formula; space group; system; functional; calculated VBM–CBM gap [eV]
La3Li3Sb4; I-43d, #220; -; GW (G0W0 from HSE06); 0.56
Be2HgZnTeSe3; Cm, #8; -0.8% biaxial strain in the (001) plane; HSE06; 1.49
BaIr2BAs; I4mm; +3.6% shear strain between [110] and [001]; sX-LDA; 0.00
SrAg4Ge3; P4/mmm; -; LAK; 0.00
Y4LaIn3O12; P-1, #2; -; evGW0@r2SCAN; 4.47
NbSnPtTe6; R3; +2% biaxial strain in the (0001) plane; HSE06; 0.00
Au8Li; I4/mmm; on the lattice of Pt8Li; HSE06; 0.00
Ca6Si2NF; Fm-3m, #225; -; M05; 1.07
Hg2Mg2S3Te; Cm, #8; -; HSE06; 1.11
Zr4GaCdC2; P-6m2, #187; -; WC; 0.00
Sc3Sb2Se; Immm, #71; -; HSE12s+SOC; 0.00
Ti3VCrN5; R3m, #160; +2% biaxial strain in the (0001) plane; optB86b-vdW; 0.00
C20H17N3O3; P1; at 0.5 GPa; PBEsol+D3(BJ); 2.58
Rb2SnH5F; I4mm, #107; -; DD-r2SCANH; 4.46
In4N2AsSb; P-4m2, #115; +0.5% uniaxial strain along [100]; HSE06; 0.00
Cs3NaSe4; Immm, #71; on the lattice of Cs3NaTe4; PBEsol; 0.57